[optB88-vdW//rev-vdW-DF2] reaction Rh(acac)3* → Rh(CH3C(O)CHC(CH2)O)(acac)2* + H* on Rh(111) precovered with 23.5 B per nm², 1.57 nm² cell, acac: acetylacetonate (remark: the same calculation in rev-vdW-DF2 missed its lab check on clean surfaces' barriers; the surface itself rearranges; the layer rearranges into a higher form than its reference, and a lower one may exist; the layer has a lower arrangement that the search missed; the search may have missed a lower arrangement of the layer): Ea,rev (from separately adsorbed products) = 3.73 eV
[r2SCAN] P replacing Si at the (114)[11̄0] STGB in C11b WSi₂, solute replacing Si at 3.5 Å from the GB plane, coverage of 1 atom per 0.82 nm² (remark: not checked against measurements): bulk-to-segregation-site energy difference for the solute, substitutional in bulk WSi₂ as reference (negative = exothermic segregation) = -0.30 eV
[rev-vdW-DF2] Cl/C54-TiSi₂(131) (atomic adlayer, Si/Ti-terminated surface, a < b < c), cell cross-section 1.11 nm^2: work function Φ at 9.0 nm⁻² = 5.66 eV, mean Bader charge per adsorbate at 9.0 per nm² = -0.61 e, work function Φ at 10.0 nm⁻² = 5.52 eV, mean Bader charge per adsorbate at 10.0 per nm² = -0.62 e
[transition-state theory on rev-vdW-DF2//r²SCAN+rVV10] bare W(110), HfCl4 adsorbed on a full inhibitor layer of 1,3-dimethylimidazol-2-ylidene (bound by IMe → C5H7N2* + ½ H2; 3.4 per nm²), 1.48 nm² cell (remark: not checked against measurements; with estimated vibrations): log10 of the molecular desorption rate constant in s⁻¹ at 150 °C = 12.0
[RPBE on rescaled r²SCAN geometries] IrAl (#221), S diffusing interstitially (remark: not checked against measurements; the real crystal is probably full of vacancies, unlike this ideal one; the small cell strains the interstitial, raising its energy; the small cell strains the saddle, raising its energy): 3D migration energy barrier Em without zero-point correction = 0.67 eV, 3D diffusion barrier with r2SCAN zero-point correction = 0.66 eV
[rev-vdW-DF2] Si-terminated NiSi₂(111) with H at the transition state for inward diffusion, 2.0 H/nm², most stable subsurface site at depth ≤ 2.58 Å ↔ most stable site at depth 2.58–5.16 Å: largest shift in a host atom's position = 0.12 angstrom, host-lattice strain energy = 0.09 eV
[HSE06 ΔSCF on r²SCAN+rVV10 geometries] (101) surface of α-cristobalite SiO₂ with a single-silanol density of 4.9 nm⁻², C atom (in CH3Cl3Mo; bonded to 3 H and Mo) of the adsorbed product of the step O-MoCl4* + AlMe3 → O-MoMeCl3* + AlMe2Cl (earlier: MoCl5 binds at O-H and loses Cl as HCl), adsorbate coverage of 0.61 per nm² (remark: not checked against measurements; the product may have lower forms): C 1s core-level shift (CLS) referenced to C coordinated by 3 H and Al in the free AlMe3 molecule = 0.72 eV
[rev-vdW-DF2 on r²SCAN+rVV10 geometries] one Re atom on free-standing graphene with a six-atom hole (one ring) whose 6 rim atoms each carry one F (remark: not checked against measurements; a trap on the path costs more to leave): activation energy for penetration of the sheet from the site where it lands = 1.02 eV
[PBEsol] clean Si0.5Ge0.5(001)-2×1, band of the antisymmetric Si-Cl stretch of Cl bonded to Si (one mode per cell) at the reacting site after the step SiH2Cl2(g) → SiHCl2* + H* (at the two atoms of one dimer (bare Si and bare Si)), 2.5 nm² cell (remark: the product may have lower forms): harmonic frequency ω = 552 cm-1
[binary-encounter-Bethe (BEB) theory on Hartree-Fock orbitals with an ωB97M-V threshold] gaseous AsMe2(NCO), name: (isocyanato)dimethylarsine (remark: not checked against measurements): maximum total electron-impact ionization cross section = 13.2 Å², E(σ_max) for electron-impact ionization = 78 eV
[r²SCAN molecular dynamics] Si3N4, recoiling N atom, β-Si3N4 structure, on a threefold axis, bonded to 3 Si, 182-atom cell at 0 K, kicked about 3° off [0001], 87° from pointing at a bonded neighbour, on a line that passes 0.1 Å from the N atom 2.9 Å ahead (remark: not checked against measurements): minimum recoil energy to leave any persistent lattice defect = 16.4 eV, Ed (Frenkel defect, not necessarily of the primary knock-on atom) = 16.4 eV
[B3LYP-D4/C-PCM] aqueous Y(OH)F(H₂O)-OY(OH)₂(H₂O) + OH⁻ reaction (Y–O cleavage, Y₂O₃ cluster model), extra explicit H2O: 3, etchant: 1 mol/L, reaction type: hydrolysis (remark: this method missed its lab check; the metal has fewer neighbors than in many solids, so may react far more easily than its film; the metal may hold too few waters; ωB97M-V's barriers on metals are below measured ones; forms with a further bridge, which can be much lower, were left out): G(top) − G(bottom) at 25 °C for the two points that set the ωB97M-V barrier = 34.2 kJ/mol
[rev-vdW-DF2] reaction Rh(acac)2* → Rh(CH3C(O)CC(CH3)O)(acac)* + H* on Al/Rh-terminated RhAl(110), acac: acetylacetonate (remark: the barrier may be far too high, as the path may not begin at the reactant's lowest pose): C-H separation at the saddle point for the dissociating bond = 1.50 angstrom, abs(ν_imag) at the TS, rigid slab = 888 cm-1, total net Bader charge of the adsorbed species in the TS geometry = -1.64 e, change in forward activation energy on including zero-point energy = -0.12 eV
[r²SCAN+rVV10] free-standing HfO₂ slab (parent phase: polar orthorhombic Pca21, orientation: (111), cation layers: 5), c-axis polarization, 4 HF added to each side of the slab, in-plane cell area 45 Å² (remark: not checked against measurements): mean bond length of F bound to 1 cation (at the polarization's positive face) = 1.97 Å, mean Bader charge of F bound to 1 cation (at the polarization's positive face) = -0.74 e, ⟨dM–F⟩ for μ_2-F at the positive polar surface = 2.27 angstrom, average net atomic charge (Bader) of fluorine with 2 cation neighbors at the polarization's positive face = -0.78 e, ⟨dM–F⟩ for μ_3-F at the positive polar surface = 2.27 angstrom, average net atomic charge (Bader) of fluorine with 3 cation neighbors at the polarization's positive face = -0.80 e
[a mean-field microkinetic model on rev-vdW-DF2 (worse than guessing on published processes)] thermal ALD of Mo on Mo(321) from MoO2Cl2, then N2H4, doses: 10 Pa for 2 s then 100 Pa for 10 s, with 5 s purges (remark: this model missed its lab check; every site acts as a step edge in the model; saturation is unsure, as dense layers rebuild the surface; no growth of Mo, with solid MoO2 favoured; that may be false, as this functional puts deposition too far uphill): net Mo growth per cycle at 300 °C = 0.00 atoms/nm², net Mo growth per cycle at 400 °C = 0.00 atoms/nm²
[r²SCAN+rVV10] single Mg atom adsorbed on graphene, unreacted on the surface (remark: this method missed its lab check): single-atom adsorption strength relative to the gas-phase atom (higher = more strongly bound) = 0.14 eV
[r2SCAN] InGaZnO4 (P2/m), Al on Ga's site, Ga and Zn ordered in rows, charge 0, Cs symmetry: mean Al–O distance (defect Al to 3 O neighbours) = 1.816 angstrom, net μ_spin = 0 μ_B
[r2SCAN] cubic Y₂O₃, point defect Al_Y, ground-state structure at each charge state q (remark: not checked against measurements): minimum principal component of the elastic dipole tensor for q = 0 (positive = expansive) = -13.9 eV, median of the three elastic dipole tensor eigenvalues for the defect with charge 0 (positive when the crystal tends to expand) = -13.7 eV, elastic dipole tensor, max. principal value (q = 0, > 0 for expansion) = -9.1 eV
[ωB97X-D3(BJ)] gaseous TiMe3⁺, singlet, cation of: trimethyltitanium: Ti–C distance (center to ligand) = 1.995 angstrom, carbon–titanium–carbon angle = 104 degrees
[r2SCAN] Si dangling bond (backed by two Si and one O) with added SH near the interface of HfO2 on Si(001), 0.5 Å deep in Si, interface 1, top HfO₂/Si(001) interface (remark: one site in one model; the passivant also bonds to other atoms; this method missed its lab check): S-H bond length, charge state 0 = 1.345 angstrom, harmonic S–H stretching wavenumber in charge state 0 = 2624 cm-1, fundamental S-H stretch frequency (anharmonic), charge state 0 = 2510 cm-1, S-D stretch frequency in the harmonic approximation, charge state 0 = 1884 cm-1, anharmonically corrected S-D stretch wavenumber for charge state 0 = 1825 cm-1
[optB88-vdW//r²SCAN+rVV10] hydroxylated monoclinic ZrO2(-111), with 4.5 bridging OH per nm², reaction O-H* + hexyne → O-(hexyne·H)* (hexyne = 3-hexyne), 1.33 nm² cell (remark: not checked against measurements): reaction energy to the adsorbed products relative to the separated reactants (annealed surface) = -1.20 eV
[a collision-limit estimate on r²SCAN-D4//PBE0-D3(BJ)] gas-phase reaction Hf(NHMe)4 → Hf(NHMe)3 + NHMe (remark: not checked against measurements): log10 of the upper limit to the high-pressure-limit rate constant (s⁻¹) at 200 °C = -22.9, log10 of the upper limit to the high-pressure-limit rate constant (s⁻¹) at 300 °C = -15.6, log10 of the upper limit to the high-pressure-limit rate constant (s⁻¹) at 400 °C = -10.5
[LAK ΔSCF on r²SCAN geometries] amorphous 2:1:1 indium-gallium-zinc oxide, O atom (neighbours Ga at 1.86 Å (which has 4 O), Ga at 1.87 Å (4 O), In at 2.12 Å (6 O)), quenched structure 2, no defects (remark: not checked against measurements; a learned potential made the glass): O 1s BE shift vs. mean O BE of the defect-free film = 0.40 eV
[HSE06 on r²SCAN+rVV10 geometries] NaCl-type AlN with 16.7% Ca and 16.7% Hf substitution on the cation sublattice, fully relaxed, single Al₃₂Ca₈Hf₈N₄₈ SQS (remark: not checked against measurements): ΔEv relative to wurtzite (anion alignment) = 0.09 eV, conduction band minimum relative to that of the wurtzite phase, anion-aligned = -0.10 eV
[r²SCAN+rVV10] Ru(0001), with a quarter layer of O in hcp hollows (2×2), surface Ru atom (bonded to 9 Ru, and to F of the adsorbate; 1.2 Å below the adsorbate-free surface's top heavy atom; one of 2 alike) beside reacted XeF2 (split into Xe (on Ru) and 2 × F (on Ru)), coverage 0.99 per nm² (remark: other products may be lower): smallest bonded Ru–Ru distance = 2.57 angstrom, Ru-Ru bond length (max) = 2.72 angstrom, d(Ru–F_ads) = 1.92 angstrom
[HSE06 ΔSCF on r²SCAN geometries] argutite (GeO₂), point defect Si_Ge, charge 0, atom: Ge with 6 O at 1.89 to 1.90 Å, 2.8 Å from the defect (remark: such values missed their lab check): EB(Ge 2p) − EB(Ge 2p, perfect crystal) = 0.05 eV
[r²SCAN+rVV10] clean copper (111) surface, reaction HfCp(NMe2)3 → Hf(C5H5)(NMe2)2* + NMe2* (HfCp(NMe2)3 = (cyclopentadienyl)tris(dimethylamido)hafnium) at a full inhibitor layer of ethanol (bound by EtOH → C2H5O* + ½ H2; 4.7 per nm²), less one molecule per cell,, simulation cell cross-section 1.48 nm² (remark: an unconfirmed saddle; includes a rearrangement of the surface; the inhibitors move aside, over an unknown barrier): Bader charge on the reacting Hf atom in the transition state = 2.43 e, Bader charge on the reacting N atom in the transition state = -1.07 e
[RPBE//PBE0-D3(BJ)] gas-phase reaction Si(CH3)3(OC(CF3)(CHC(CF3)(O))) → Si(CH3)(OC(CF3)(CHC(CF3)(O))) + C2H6 (remark: not checked against measurements; a ground state's spin is unsure): ΔH_298K of reaction = 138.4 kJ/mol
[DD-PBE0] F on O's site in amorphous In-Ga-Zn oxide (In:Ga:Zn = 4:1:1), at an O site originally bonded to Ga at 1.82 Å, In at 2.11 Å, In at 2.17 Å, Fermi level at the conduction band minimum, against ½F2 and ½O2 (remark: a learned potential made the glass; not checked against measurements; one site in one model): formation energy of the defect in the +1 charge state = -1.00 eV, formation energy of the defect in the -1 charge state = 1.35 eV
[PBEsol] fcc Al, point defect Fe_Al (remark: this method missed its lab check): relaxation volume = -13.3 Å3, formation energy sensitivity to equibiaxial tensile strain in the (111) plane, ∂E_form/∂ε = 76 meV/%, strain coefficient of the formation energy for uniaxial stress along [100], tension positive = 20 meV/%
[transition-state theory on PBE0-D3(BJ) with Lindemann falloff] the gas-phase reaction cyclo[CH2CH2CH2CH2CH2CH2CH2CH2] → cyclo[CH2CH2CH2CH2CH2CH2CHCH] + H2 (remark: the same calculation in ωB97M-V missed its lab check on main-group rates): common logarithm of the gas-phase rate coefficient in s⁻¹ at 300 °C, N₂ pressure 100 Pa = -29.2
[r²SCAN+rVV10] orthorhombic (Pca2_1) Hf₀.₅Zr₀.₅O₂(111) ferroelectric capacitor with Ru(0001) electrodes at zero bias, 8 cation planes thick, ordered alloy, hcp Ru strained to fit the film, abrupt single-domain model, polarization counted from cubic fluorite, planes counted from the interface that the polarization points away from (remark: not checked against measurements): average atoms-in-molecules (AIM) charge per cation in cation layer 7 = 2.67 e, average atoms-in-molecules (AIM) charge per cation in cation layer 8 = 2.52 e